First-principles data

Within r2SCAN+rVV10, Zn3Sn2CdO6 in P4mm is found to have a lattice constant a of 3.924 Å, a lattice constant c of 11.61 Å, a density of 5.961 g/cm³ and a mean distance to the nearest neighbour of 2.069 Å.
ZrTa6C7 in C2/m (+1% biaxial strain in the (001) plane) was studied in r2SCAN meta-GGA, where its lattice constant a equals 14.00 Å, its lattice constant b equals 3.211 Å, its lattice constant c equals 7.761 Å, its density equals 12.96 g/cm³, its mean distance to the nearest neighbour equals 2.236 Å and its shortest distance from Zr to its first shell of neighbours equals 2.305 Å.
Within DFT (PBEsol), Mn3B2 in P4/mbm (at 6 GPa) is found to have a lattice constant a of 5.367 Å, a lattice constant c of 2.881 Å, a density of 7.461 g/cm³, a mean distance to the nearest neighbour of 2.009 Å and a mean distance from the Mn site to its first shell of neighbours of 2.143 Å.
WSnCu6Se8 in F-43m was studied in r2SCAN meta-GGA, where its lattice constant a equals 11.30 Å, its density equals 6.060 g/cm³ and its mean distance to the nearest neighbour equals 2.421 Å.